Calculated properties

titanium disilicide (TiSi2) [Fddd], nickel diffusion by exchange with a vacancy, Ti-substitutional, in a pair with V_Ti, axes chosen so that c > b > a, rich limits at Δμ_i = 0 or zero vacancy formation energy, whichever is reached first, without other compounds
functional: optB86b-vdW on r2SCAN geometries
remark: the same calculation in r2SCAN missed its lab check; an upper bound; may be too low, as another hop didn't converge; diffusion in real samples may be far faster
E_a for diffusion, equilibrium c_v, Ti-rich: 7.47 eV
E_a for diffusion, equilibrium c_v, Si-rich: 5.82 eV